With harmonic transition-state theory on rev-vdW-DF2, we obtain for the reaction CHOH* → COH* + H* on Al/Ni-terminated NiAl(110) (remark: this method missed its lab check on barriers) a log10 of the rate constant of the forward reaction in s⁻¹ at 200 °C of 7.0, a log10 of the rate constant of the forward reaction in s⁻¹ at 300 °C of 8.2, a log10 of the rate constant of the forward reaction in s⁻¹ at 400 °C of 9.1 and a log10 kb (s⁻¹ per site, unit coverages) at 300 °C of 6.3.
With HSE06-D3(BJ)//r2SCAN+rVV10, we obtain for MoO2Br2 adsorbed on a full inhibitor layer of acetylacetone (enol) (bound by Hacac + NH2* → C5H7O2* + NH3; 3.4 per nm²) on a-Si3N4 with an areal density of 4.3 per nm² for NH2 and 4.3 per nm² for NH (1.16 nm² cell) (remark: not checked against measurements; one patch of a glass that a learned potential made; the slab has a lower form) a non-dissociative adsorption energy (negative if bound) of -1.02 eV.